When the (110) face of ordered Hg0.5Zn0.5Te [I-42d] (11.1 Å thick film) is calculated with r2SCAN+rVV10, the computed energy band gap is 1.3 eV.
We ran HISS on the (110) surface of CaAgGe2 [Pnma] (9.2 Å film) and found that its computed energy band gap is 0.0 eV.
We ran optB88-vdW on the (001) face of ordered Hf0.5Zr0.5Ga [I-4m2] (10.1 Å thick film) and found that its computed energy band gap is 0.0 eV.
When Y2OBr2 [C2/m] is calculated with HISS+SOC, the computed energy band gap is 0.5 eV.
We ran r2SCAN+rVV10 on the (010) surface of HfNbNiSi2 [C2/m] (7.6 Å film) and found that its computed energy band gap is 0.0 eV.
When the (110) face of ZrPd4Zn5 [P4/mmm] (4.3 Å thick film) is calculated with HSE12s, the computed energy band gap is 0.0 eV.
We ran HSEsol on the (100) face of Ag3Zn4Al4 [P-1] (9.4 Å thick film) and found that its computed energy band gap is 0.0 eV.
When the (11-20) face of Zr2Nb2CN3 [R3m] (4.8 Å thick film) is calculated with r²SCAN, the computed energy band gap is 0.0 eV.
We ran rSCAN on Ba8Ag2AsP [C2/m] and found that its computed energy band gap is 0.0 eV.
We ran r²SCAN on the (001) surface of Ti2Sn [Pnma] (8.6 Å film) and found that its computed energy band gap is 0.0 eV.
We ran HSE06+D3 on YInI6 [C2] and found that its computed energy band gap is 2.6 eV.
When Sr2HfTe4 [Pbam] is calculated with N12-SX, the computed energy band gap is 1.0 eV.
When the (100) surface of KLi2SbSe4 [I-42m] (7.0 Å film) is calculated with HSE12, the computed energy band gap is 3.1 eV.
We ran HSE06 on a slab model of the (101) surface of calcium chloride (approx. thickness 14 Å, Br instead of the outermost Cl) and found that its computed energy band gap is 5.7 eV.
When the (100) face of Na2AgCl3 [I4/mmm] (7.8 Å thick film) is calculated with N12-SX, the computed energy band gap is 3.7 eV.
When gallium(III) sulfide [I4_1md] is calculated with DD-RSH-CAM, the computed energy band gap is 4.4 eV. Measurements on Ga2S3 (Cc) find a band gap of 2.8 eV.